[PBEsol] polar orthorhombic Pca21 phase of ZrO₂ with sulfur on 1.56% of the anion sites, fully relaxed (zero stress), Zr₃₂O₆₃S supercell, single ferroelectric domain, Voigt axes 1 ∥ long lattice vector and 3 ∥ P counted from fluorite (remark: not checked against measurements): second-order elastic constant C44 = 78 GPa, second-order elastic constant C55 = 84 GPa, second-order elastic constant C66 = 117 GPa
[PBEsol] polar orthorhombic ZrO₂ (space group Pca2_1) with 6.25% of the cations replaced by Sr and 12.5% by Ta, zero external stress, one Zr₂₆Ta₄Sr₂O₆₄ SQS supercell, one domain, index 1 for the long axis and 3 for the polar axis, pointing along P relative to fluorite (remark: not checked against measurements): second-order elastic constant C44 = 72 GPa, second-order elastic constant C55 = 68 GPa, second-order elastic constant C66 = 100 GPa
[r2SCAN] polar orthorhombic (Pca21) Hf0.75Zr0.25O2 with Gd on 12.5% of the cation sites and compensating vacancies on 3.12% of the O sites, stress-free, one quasi-random Hf21Zr7Gd4O62 cell, single domain, axis 1 the long one and 3 along the polarization as counted from fluorite (remark: not checked against measurements): second-order elastic constant C44 = 77 GPa, second-order elastic constant C55 = 60 GPa, second-order elastic constant C66 = 100 GPa
[LDA] polar orthorhombic (Pca21) Hf₀.₅Zr₀.₅O₂ with La on 6.25% of the cation sites and Cl on 3.12% of the anion sites, zero external stress, one Hf₁₅Zr₁₅La₂O₆₂Cl₂ SQS supercell, one domain, index 1 for the long axis and 3 for the polar axis, pointing along P relative to fluorite (remark: not checked against measurements): second-order elastic constant C44 = 79 GPa, second-order elastic constant C55 = 90 GPa, second-order elastic constant C66 = 122 GPa
[LDA] polar orthorhombic (Pca21) HfO2 with Y on 3.12% of the cation sites and H on 1.56% of the anion sites, stress-free, one quasi-random Hf31YO63H cell, single domain, axis 1 the long one and 3 along the polarization as counted from fluorite (remark: not checked against measurements): second-order elastic constant C44 = 94 GPa, second-order elastic constant C55 = 98 GPa, second-order elastic constant C66 = 139 GPa
[r2SCAN] Sc-substituted polar orthorhombic ZrO₂ with Sc on 12.5% of cation sites and 3.12% of the O sites vacant to compensate it, (111) film, 0% biaxial strain, Zr₂₈Sc₄O₆₂ SQS cell, single domain, axis 1 = long axis, axis 3 ∥ P (fluorite reference) (remark: not checked against measurements; the polar phase is strongly distorted): second-order elastic constant C44 = 64 GPa, second-order elastic constant C55 = 53 GPa, second-order elastic constant C66 = 83 GPa
[r2SCAN+rVV10] Tb-substituted polar orthorhombic Hf₀.₅Zr₀.₅O₂ with Tb on 6.25% of cation sites and 1.56% of the O sites vacant to compensate it, zero external stress, one Hf₁₅Zr₁₅Tb₂O₆₃ SQS supercell, one domain, index 1 for the long axis and 3 for the polar axis, pointing along P relative to fluorite (remark: not checked against measurements): second-order elastic constant C44 = 87 GPa, second-order elastic constant C55 = 82 GPa, second-order elastic constant C66 = 118 GPa
[r2SCAN+rVV10] Mg-substituted polar orthorhombic Hf₀.₇₅Zr₀.₂₅O₂ with Mg on 6.25% of cation sites and 3.12% of the O sites vacant to compensate it, zero external stress, one Hf₂₃Zr₇Mg₂O₆₂ SQS supercell, one domain, index 1 for the long axis and 3 for the polar axis, pointing along P relative to fluorite (remark: not checked against measurements): second-order elastic constant C44 = 80 GPa, second-order elastic constant C55 = 82 GPa, second-order elastic constant C66 = 109 GPa
[r2SCAN] polar orthorhombic (Pca21) ZrO2 with La on 6.25% of the cation sites, Sc on 6.25% of the cation sites and compensating vacancies on 3.12% of the O sites, stress-free, one quasi-random Zr28La2Sc2O62 cell, single domain, axis 1 the long one and 3 along the polarization as counted from fluorite (remark: not checked against measurements; a more distorted form of the stress-free polar phase is lower): second-order elastic constant C44 = 73 GPa, second-order elastic constant C55 = 61 GPa, second-order elastic constant C66 = 91 GPa
[HSE06] polar orthorhombic Hf₀.₅Zr₀.₅O₂ (space group Pca2_1) with 6.25% of the cations replaced by Sr and 12.5% by Nb, zero external stress, one Hf₁₃Zr₁₃Nb₄Sr₂O₆₄ SQS supercell, one domain, index 1 for the long axis and 3 for the polar axis, pointing along P relative to fluorite (remark: not checked against measurements): second-order elastic constant C44 = 78 GPa, second-order elastic constant C55 = 59 GPa, second-order elastic constant C66 = 98 GPa
[HSE06] polar orthorhombic Hf₀.₅Zr₀.₅O₂ (space group Pca2_1) with 12.5% of the cations replaced by Sc and 6.25% by Mo, zero external stress, one Hf₁₃Zr₁₃Sc₄Mo₂O₆₄ SQS supercell, one domain, index 1 for the long axis and 3 for the polar axis, pointing along P relative to fluorite (remark: not checked against measurements): second-order elastic constant C44 = 82 GPa, second-order elastic constant C55 = 58 GPa, second-order elastic constant C66 = 105 GPa
[r2SCAN] Ti-alloyed polar Pca2₁ Hf₀.₂₅Zr₀.₇₅O₂ with Ti on 3.12% of cation sites, zero external stress, one Zr₂₄Hf₇TiO₆₄ SQS supercell, one domain, index 1 for the long axis and 3 for the polar axis, pointing along P relative to fluorite (remark: not checked against measurements): second-order elastic constant C44 = 86 GPa, second-order elastic constant C55 = 78 GPa, second-order elastic constant C66 = 121 GPa
[PBEsol] polar orthorhombic HfO₂ (space group Pca2_1) with 3.12% of the cations replaced by Ca and 3.12% by Mo, zero external stress, one Hf₃₀CaMoO₆₄ SQS supercell, one domain, index 1 for the long axis and 3 for the polar axis, pointing along P relative to fluorite (remark: not checked against measurements): second-order elastic constant C44 = 86 GPa, second-order elastic constant C55 = 86 GPa, second-order elastic constant C66 = 126 GPa
[LDA] polar orthorhombic (Pca21) ZrO2 with La on 3.12% of the cation sites and H on 1.56% of the anion sites, stress-free, one quasi-random Zr31LaO63H cell, single domain, axis 1 the long one and 3 along the polarization as counted from fluorite (remark: not checked against measurements): second-order elastic constant C44 = 86 GPa, second-order elastic constant C55 = 89 GPa, second-order elastic constant C66 = 124 GPa
[r2SCAN] polar orthorhombic HfO₂ (space group Pca2_1) with 6.25% of the cations replaced by Ca and 12.5% by Ta, zero external stress, one Hf₂₆Ta₄Ca₂O₆₄ SQS supercell, one domain, index 1 for the long axis and 3 for the polar axis, pointing along P relative to fluorite (remark: not checked against measurements; the atoms moved further after the cell was relaxed, which leaves some stress): second-order elastic constant C44 = 89 GPa, second-order elastic constant C55 = 82 GPa, second-order elastic constant C66 = 127 GPa